ωB97M-V//ωB97X-D3(BJ) predicts that the gas-phase dissociation SnCl4(NHMe2)⁻ → SnCl4⁻ + HNMe2 (remark: not checked against measurements) has a dissociation energy at 0 K of 0.50 eV.
ωB97M-V//ωB97X-D3(BJ) gives the gas-phase dissociation Sn(OAc)⁻ (rearranged) → Sn + OAc⁻ (remark: not checked against measurements; an atom's spin-orbit lowering may be too small) a dissociation energy at 0 K of 1.63 eV.
ωB97M-V//ωB97X-D3(BJ) predicts that the gas-phase O-loss channel [VO(NH$_{2}$)]⁺ → [V(NH$_{2}$)]⁺ + O (remark: not checked against measurements; unsure, as CCSD(T) disagrees) has a dissociation energy at 0 K of 5.13 eV.
ωB97M-V//ωB97X-D3(BJ) predicts that the gas-phase dissociation AlH2Et⁻ → AlHEt⁻ + H (remark: not checked against measurements) has a dissociation energy at 0 K of 2.72 eV.
ωB97M-V//ωB97X-D3(BJ) predicts that the fragmentation of gas-phase CH$_{2}$FCN⁺ to CN⁺ and neutral CH$_{2}$F (parent molecule: fluoroacetonitrile) (remark: not checked against measurements) has a dissociation energy at 0 K of 6.74 eV.
ωB97M-V//ωB97X-D3(BJ) gives the Cl⁻ + SiFCl dissociation channel of isolated SiFCl$_{2}$⁻ (remark: not checked against measurements) a dissociation energy at 0 K of 1.94 eV.
ωB97M-V//ωB97X-D3(BJ) predicts that the gas-phase dissociation SnH(OMe)⁺ → Sn(OMe) + H⁺ (remark: not checked against measurements) has a dissociation energy at 0 K of 7.54 eV.
ωB97M-V//ωB97X-D3(BJ) gives the gas-phase dissociation ZrCp(NMe2)3⁻ → ZrCp(NMe2)2⁻ + NMe2 (remark: not checked against measurements; a ground state's spin is unsure; the ion is at best metastable) a dissociation energy at 0 K of 3.37 eV.
ωB97M-V//ωB97X-D3(BJ) gives the gas-phase dissociation Ta(NtBu)(NH2)⁻ → Ta(NH2)⁻ + NtBu (remark: not checked against measurements) a dissociation energy at 0 K of 6.38 eV.
ωB97M-V//ωB97X-D3(BJ) predicts that the gas-phase dissociation Htriaz⁻ → (CH3)2CHNHNNC(CH3)2⁻ + H (parent molecule: 1,3-diisopropyltriazene) (remark: not checked against measurements; more diffuse functions might bind the anion more; the ion is at best metastable) has a dissociation energy at 0 K of 2.08 eV.
ωB97M-V//ωB97X-D3(BJ) predicts that the reaction Si$_{2}$Cl$_{6}$⁺(g) → Si(SiCl$_{3}$)Cl$_{2}$(g) + Cl⁺(g) (remark: not checked against measurements) has a dissociation energy at 0 K of 7.82 eV.
ωB97M-V//ωB97X-D3(BJ) gives the gas-phase dissociation SbH2Et⁻ → SbHEt + H⁻ (remark: not checked against measurements; the ion is at best metastable) a dissociation energy at 0 K of 1.31 eV.
ωB97M-V//ωB97X-D3(BJ) predicts that gas-phase fragmentation of the ScFCl$_{2}$⁻ anion to ScFCl⁻ and atomic chlorine (remark: not checked against measurements) has a dissociation energy at 0 K of 5.54 eV.
ωB97M-V//ωB97X-D3(BJ) predicts that removal of a neutral PF$_{3}$ fragment from Ir(CO)(PF$_{3}$)⁺ in vacuum to leave Ir(CO)⁺ (remark: not checked against measurements; includes a large, rough spin-orbit shift) has a dissociation energy at 0 K of 2.07 eV.
ωB97M-V//ωB97X-D3(BJ) gives the I⁻ + VI dissociation channel of isolated VI$_{2}$⁻ (remark: not checked against measurements) a dissociation energy at 0 K of 2.35 eV.
ωB97M-V//ωB97X-D3(BJ) predicts that the gas-phase dissociation SiEt(OMe)⁻ → Si(OMe) + C2H5⁻ (remark: not checked against measurements) has a dissociation energy at 0 K of 3.33 eV.